We ran TASK on a Ge vacancy near the interface of SiO2 on relaxed Si0.25Ge0.75(001) (6.1 Å into the Si0.25Ge0.75 from interface 2, at a site bonded to 3 Ge + 1 Si) (remark: one site in one model; one charge is only metastable; not converged with the cell's size; the same calculation in HSE06 missed its lab check) and found that its thermodynamic charge-state transition energy (+1/0) from the valence band top of Si0.25Ge0.75 is -0.25 eV.